First-principles data

AlCu5AgRh [#25], +1.12% shear strain between [010] and [001] | DFT (r2SCAN) | average nearest-neighbour interatomic distance: 2.542 Å | minimum first-shell distance around Ag: 2.595 Å | d_max from Ag to its first coordination shell: 2.725 Å
InMnTi2 [#123], at 4 GPa | DFT (PBEsol) | density of states within about 0.2 eV of the Fermi energy: 0.465 states/eV per atom | Fermi-surface average of vF: 2.533 10⁵ m/s
C4H6N2Se3 [#14] | DFT (LDA) (remark: doubtful: it includes the strain energy of another functional's geometry) | formation energy from the elements: 0.07 eV per atom
CuC2N3 [#62], +1% biaxial strain in the (001) plane | hybrid DFT (HSE06) (remark: doubtful: it relaxed to a cell whose proportions differ from the given one's by over 8%) | average volume per atom: 17.9 A^3/atom
β-TaNO [#14], +2.25% shear strain between [001] and [010] | hybrid DFT (HSE06) | average nearest-neighbour interatomic distance: 2.021 Å | minimum first-shell distance around Ta: 2.003 Å | d_max from Ta to its first coordination shell: 2.189 Å
Al3Fe5 [#65] | DFT (r2SCAN) (remark: doubtful: it relaxed to a cell whose proportions differ from the given one's by over 8%) | average volume per atom: 12.5 A^3/atom
GaPtMg [#187] | revTPSS (remark: doubtful: the cell isn't fully relaxed) | formation energy from the elements: -0.63 eV per atom
PInO3 [#62] | GAM | reciprocal of the direction-averaged inverse hole effective mass: 1.939 mₑ